Calculations on AsHS2 in Cc with DFT (r2SCAN) yield a magnetic moment of 0.00 μB per atom.

With r2SCAN+rVV10, we obtain for In3Te2 in R-3m a formation energy of -0.34 eV per atom.

Calculations on Y8C3OS4 in R-3m with DFT (r2SCAN) yield a calculated band gap of 0.00 eV.

With DFT (r2SCAN), we obtain for Y4As3 in R-3m a spin polarisation of the current, negative for the minority spin of 0.00 %, a lowest plasma frequency of any direction of 1.06 eV, a highest plasma frequency of any direction of 2.61 eV, a resistivity times mean free path of 39.4 10⁻¹⁶ Ω m², a resistivity times mean free path, along the best axis of 28.7 10⁻¹⁶ Ω m² and a resistivity times mean free path, along the worst axis of 154.5 10⁻¹⁶ Ω m².